Calculated properties

amorphous In-Ga-Zn oxide (In:Ga:Zn = 1:3:2), O atom (neighbours Ga at 1.80 Å (which has 4 O), Ga at 1.83 Å (4 O), Ga at 2.34 Å (5 O); 2.99 Å from the defect) at an O vacancy (charge +2; the missing O was bonded to 1 Ga and 2 Zn; nearest metals Zn at 2.4 Å, Zn at 2.6 Å, Ga at 2.8 Å, Ga at 3.4 Å and Ga at 3.4 Å); r²SCAN with a full core hole (remark: such values missed their lab check; a learned potential made the glass); shift of the onset of the O K-edge absorption (relative to the same atom without the defect): -1.23 eV; shift of the centroid of the O K-edge absorption (relative to the same atom without the defect): 0.01 eV
InGaZnO4 (amorphous, low density, 5.53 g/cm³), O atom (neighbours Ga at 1.81 Å (which has 4 O), Zn at 1.92 Å (4 O), In at 2.17 Å (4 O); 3.32 Å from the defect) at an O vacancy (charge 0; the missing O was bonded to 2 In and 1 Ga; nearest metals In at 1.5 Å, Ga at 1.7 Å, In at 2.5 Å, Zn at 3.2 Å and In at 3.5 Å); r²SCAN with half a core hole (remark: such values missed their lab check; a learned potential made the glass); shift of the onset of the O K-edge absorption (relative to the same atom without the defect): -0.24 eV; shift of the centroid of the O K-edge absorption (relative to the same atom without the defect): -0.21 eV
In-Zn-O in the amorphous phase (In:Zn at. ratio 1:3), O atom (of those within 4 Å) whose 1s level changes most at an O vacancy (charge 0); LAK with a full core hole on r²SCAN geometries (remark: such values missed their lab check; a learned potential made the glass; most sites may ionize in a larger cell; some sites aren't minima in HSE06; some sites include a lasting rearrangement of the glass); shift of the onset of the O K-edge absorption (relative to the same atom without the defect, mean over the 3 sites where it's bonded to 3 In and 1 Zn): -0.48 eV; shift of the onset of the O K-edge absorption (relative to the same atom without the defect, mean over the 8 sites where it's bonded to 1 In and 3 Zn): -0.32 eV; shift of the onset of the O K-edge absorption (relative to the same atom without the defect, mean over the 3 sites where it's bonded to 4 Zn): -0.11 eV; shift of the centroid of the O K-edge absorption (relative to the same atom without the defect, mean over 16 sites): -0.02 eV; shift of the centroid of the O K-edge absorption (relative to the same atom without the defect, lowest of 16 sites): -0.34 eV; shift of the centroid of the O K-edge absorption (relative to the same atom without the defect, highest of 16 sites): 0.15 eV
amorphous In-Ga-Zn oxide (In:Ga:Zn = 5:1:3), O atom (neighbours Zn at 1.89 Å (which has 3 O), In at 2.18 Å (5 O), In at 2.27 Å (5 O), In at 2.27 Å (5 O); 2.61 Å from the defect) at an O vacancy (charge +2; the missing O was bonded to 2 In and 2 Zn; nearest metals Zn at 2.3 Å, In at 2.6 Å, Zn at 2.8 Å, In at 2.8 Å and Ga at 3.1 Å); r²SCAN with a full core hole (remark: such values missed their lab check; a learned potential made the glass; includes a lasting rearrangement of the glass); shift of the onset of the O K-edge absorption (relative to the same atom without the defect): 0.05 eV; shift of the centroid of the O K-edge absorption (relative to the same atom without the defect): -0.08 eV
a-InGaZnO (In:Ga:Zn = 10:1:1), O atom (neighbours Ga at 1.85 Å (which has 4 O), In at 2.04 Å (5 O), In at 2.22 Å (5 O); 2.87 Å from the defect) at an O vacancy (charge +2; the missing O was bonded to 3 In; nearest metals In at 2.3 Å, In at 2.5 Å, In at 3.0 Å, In at 3.2 Å and In at 3.5 Å); LAK with a full core hole on r²SCAN geometries (remark: such values missed their lab check; a learned potential made the glass); shift of the onset of the O K-edge absorption (relative to the same atom without the defect): -0.53 eV; shift of the centroid of the O K-edge absorption (relative to the same atom without the defect): -0.01 eV
In-Ga-O in the amorphous phase (In:Ga at. ratio 3:1), O atom (neighbours In at 2.07 Å (which has 4 O), In at 2.15 Å (6 O), In at 2.20 Å (6 O); 2.83 Å from the defect) at an O vacancy (charge 0; the missing O was bonded to 2 In and 1 Ga; nearest metals Ga at 1.6 Å, In at 2.0 Å, In at 2.2 Å, Ga at 3.0 Å and In at 3.5 Å); r²SCAN with half a core hole (remark: such values missed their lab check; a learned potential made the glass); shift of the onset of the O K-edge absorption (relative to the same atom without the defect): -0.75 eV; shift of the centroid of the O K-edge absorption (relative to the same atom without the defect): -0.32 eV